Simulation summary

Q: What does HSE give for interstitial O near the interface of SiO2 on the polar faces of 4H-SiC (model 3) (0.7 Å into the amorphous SiO2 from interface 1, the Si face, (0001), of 4H-SiC against SiO2, bonded to 1 C + 1 Si at charge +2, bonded to 2 Si at charge -2) (remark: one site in one model)?
A: The total spin magnetic moment (q = +1) is 1 μ_B, the shortest bond length of the O atom, to C, charge state +1 is 1.321 angstrom, the IAO-based partial atomic charge on O at total charge +1 is -0.47 e and the largest Hirshfeld-projected spin on any one atom, an C atom, charge state +1 is 0.32 μ_B.